formula & system & method & remark & result \\
\hline
Nb- and N-doped o-ZrO2 (Pca2₁), Nb on 3.12% of cation sites and N on 1.56% of anion sites & zero stress, one Zr31NbO63N SQS supercell, coherent switching, oxygen moving across the cation planes, Pbcm pathway & HSE06 on r²SCAN+rVV10 geometries & not checked against measurements & switching barrier 160.2 meV per formula unit \\
polar orthorhombic HfO2 (space group 29) with a cation-site Ce fraction of 37.5% & fully relaxed, one Hf20Ce12O64 SQS, uniform switching through the tetragonal P4_2/nmc structure & r²SCAN & not checked against measurements; the polar phase is strongly distorted & switching barrier 8.5 meV per formula unit; energy of the reversed state relative to the start, with the dopants left in place -8.6 meV per formula unit; spontaneous polarization (half the charge switched along c) 31.1 μC/cm² \\
polar orthorhombic (Pca21) ZrO2 with Gd on 6.25% of the cation sites and compensating vacancies on 1.56% of the O sites & -1% biaxially strained (111) film, disorder represented by a single Zr30Gd2O63 SQS, concerted polarization flip along the tetragonal pathway & HSE06 on r²SCAN+rVV10 geometries & not checked against measurements & switching barrier 29.6 meV per formula unit \\
ZrO2 in space group Pca2₁ (No. 29) & coherent (nucleation-free) switching through Pbcm, oxygen shifting across the cation planes, (111) film, +2% biaxial strain & LDA & not checked against measurements & switching barrier 153.9 meV per formula unit; spontaneous polarization (half the charge switched along c) 69.4 μC/cm² \\
Pca21-phase HfO2 doped with 12.5% Al and 6.25% Ce (cation-site basis) and containing 3.12% compensating O vacancies (O-site basis) & zero stress, one Hf26Al4Ce2O62 SQS supercell, coherent switching, oxygen moving across the cation planes, Pbcm pathway & HSE06 on r²SCAN+rVV10 geometries & not checked against measurements & switching barrier 207.5 meV per formula unit \\
HfO2 in space group Pca2₁ (No. 29) & (011)-oriented layer strained biaxially by -3%, whole-crystal polarization flip where former spacer layers turn polar and former polar layers turn into spacers & HSE06 on r²SCAN+rVV10 geometries & not checked against measurements & switching barrier 55.1 meV per formula unit \\
wurtzite AlN with B on 8.33% of the cation sites & stress-free, one quasi-random Al44B4N48 cell, lowest unconstrained path found for polarization reversal in 48 formula units & LDA & not checked against measurements & switching barrier 87.0 meV per formula unit \\
polar orthorhombic (Pca21) ZrO2 with Ba on 6.25% of the cation sites and compensating vacancies on 3.12% of the O sites & zero stress, one Zr30Ba2O62 SQS supercell, coherent switching, oxygen moving across the cation planes, Pbcm pathway & LDA & not checked against measurements & switching barrier 113.9 meV per formula unit; energy of the reversed state relative to the start, with the dopants left in place 0.1 meV per formula unit; spontaneous polarization (half the charge switched along c) 59.9 μC/cm² \\
polar orthorhombic Hf0.5Zr0.5O2 (space group 29) with a cation-site Ge fraction of 6.25% & 0% biaxially strained (001) film, disorder represented by a single Hf15Zr15Ge2O64 SQS, concerted polarization flip along the tetragonal pathway & PBEsol & not checked against measurements; the tetragonal structure is distorted & switching barrier 35.5 meV per formula unit; energy of the reversed state relative to the start, with the dopants left in place 8.8 meV per formula unit; spontaneous polarization (half the charge switched along c) 46.0 μC/cm² \\
HfO2 (polar orthorhombic, No. 29) doped with In and Nb on 12.5% and 12.5% of the cation sites respectively & fully relaxed, one Hf24In4Nb4O64 SQS, uniform switching through the tetragonal P4_2/nmc structure & PBEsol & not checked against measurements; the tetragonal structure is no minimum here, so the path may pass by others & switching barrier 61.3 meV per formula unit; energy of the reversed state relative to the start, with the dopants left in place 0.0 meV per formula unit; spontaneous polarization (half the charge switched along c) 53.7 μC/cm² \\
ZrO2 (polar orthorhombic, No. 29) doped with La and Ta on 3.12% and 3.12% of the cation sites respectively & fully relaxed, one Zr30LaTaO64 SQS, uniform switching through the tetragonal P4_2/nmc structure & LDA & not checked against measurements & switching barrier 34.4 meV per formula unit; energy of the reversed state relative to the start, with the dopants left in place -4.0 meV per formula unit; spontaneous polarization (half the charge switched along c) 55.4 μC/cm² \\
polar orthorhombic (Pca21) Hf0.5Zr0.5O2 with Al on 6.25% of the cation sites, Ce on 3.12% of the cation sites and compensating vacancies on 1.56% of the O sites & stress-free, one quasi-random Zr15Hf14Al2CeO63 cell, uniform polarization reversal through the tetragonal structure & PBEsol & not checked against measurements; the tetragonal structure is distorted & switching barrier 33.4 meV per formula unit; energy of the reversed state relative to the start, with the dopants left in place 15.6 meV per formula unit; spontaneous polarization (half the charge switched along c) 46.3 μC/cm² \\
polar orthorhombic (Pca21) HfO2 with Ba on 3.12% of the cation sites and compensating vacancies on 1.56% of the O sites & (111) film at +3% biaxial strain, one quasi-random Hf31BaO63 cell, lowest unconstrained path found for polarization reversal in 32 formula units & HSE06 on r²SCAN+rVV10 geometries & not checked against measurements; the path passes a structure below both polar states & switching barrier 16.9 meV per formula unit \\
aluminum-substituted HfO2 in the ferroelectric o-phase (Pca21) with a cation doping level of 12.5%, a compensating vacancy concentration of 3.12% of O sites and sequential dopant filling of adjacent (001) cation layers & Hf28Al4O62 simulation cell under stress-free conditions, homogeneous 180° switching with the roles of the ferroelectric and spacer layers reversed & r²SCAN+rVV10 & not checked against measurements & switching barrier 48.3 meV per formula unit; energy of the reversed state relative to the start, with the dopants left in place 35.0 meV per formula unit; spontaneous polarization (half the charge switched along c) 36.3 μC/cm² \\
polar Pca2₁ HfO2 with anion-site N at 6.25% and charge-compensating O vacancies at 3.12% of the O sites & unclamped Hf32O58N4 supercell, homogeneous polarization inversion via centrosymmetric Pbcm, O shifting across the cation planes & LDA & not checked against measurements & switching barrier 195.6 meV per formula unit; energy of the reversed state relative to the start, with the dopants left in place 17.1 meV per formula unit; spontaneous polarization (half the charge switched along c) 77.3 μC/cm² \\
wurtzite ZnO with 33.3% Sr on the cation sublattice & stress-free, one Zn32Sr16O48 SQS, homogeneous ferroelectric reversal along the path through the layered-hexagonal nonpolar reference & LDA & not checked against measurements & switching barrier 124.8 meV per formula unit; energy of the reversed state relative to the start, with the dopants left in place -6.0 meV per formula unit; spontaneous polarization (half the charge switched along c) 70.2 μC/cm² \\
wurtzite ZnO with 16.7% Mg on the cation sublattice & (0001) epitaxial film, -3% biaxial strain, alloy modeled by one Zn40Mg8O48 SQS, polarization reversal of 48 formula units along the lowest path found without constraints & HSE06 on r²SCAN+rVV10 geometries & not checked against measurements & switching barrier 61.0 meV per formula unit \\
wurtzite Al0.75Sc0.25N with B on 8.33% of the cation sites & (0001) film at -2% biaxial strain, one quasi-random Al32Sc12B4N48 cell, uniform polarization reversal through the layered hexagonal structure & LDA & not checked against measurements & switching barrier 261.7 meV per formula unit; energy of the reversed state relative to the start, with the dopants left in place -16.3 meV per formula unit \\
wurtzite GaN with 33.3% Y on the cation sublattice & (0001) thin film, in-plane biaxial strain 0%, one Ga32Y16N48 quasirandom supercell, homogeneous ferroelectric switching along the path through the planar h-BN-like configuration & HSE06 on r²SCAN+rVV10 geometries & not checked against measurements & switching barrier 326.0 meV per formula unit \\
polar orthorhombic (Pca21) Hf0.5Zr0.5O2 with B on 6.25% of the cation sites and compensating vacancies on 1.56% of the O sites & stress-free, one quasi-random Hf15Zr15B2O63 cell, lowest unconstrained path found for polarization reversal in 32 formula units & r²SCAN+rVV10 & not checked against measurements & switching barrier 69.3 meV per formula unit \\
wurtzite Al0.75Sc0.25N with 8.33% Ga on the cation sublattice & 0 GPa, one Al32Sc12Ga4N48 quasirandom supercell, lowest of the unconstrained ferroelectric switching paths found, 48 formula units & r²SCAN & not checked against measurements & switching barrier 72.9 meV per formula unit \\
wurtzite ZnO with 25% Ca on the cation sublattice & 0 GPa, one Zn36Ca12O48 quasirandom supercell, lowest of the unconstrained ferroelectric switching paths found, 48 formula units & r²SCAN & not checked against measurements & switching barrier 42.8 meV per formula unit \\
wurtzite GaN with 50% Y on the cation sublattice & stress-free, one Ga24Y24N48 SQS, homogeneous ferroelectric reversal along the path through the layered-hexagonal nonpolar reference & r²SCAN+rVV10 & not checked against measurements & switching barrier 142.6 meV per formula unit; energy of the reversed state relative to the start, with the dopants left in place 11.0 meV per formula unit \\
polar orthorhombic (Pca21) ZrO2 with Y on 6.25% of the cation sites and compensating vacancies on 1.56% of the O sites, with the dopants filling adjacent cation planes in turn, normal to the polar phase's c axis & stress-free, Zr30Y2O63 cell, lowest unconstrained path found for polarization reversal in 32 formula units & r²SCAN+rVV10 & not checked against measurements & switching barrier 15.2 meV per formula unit \\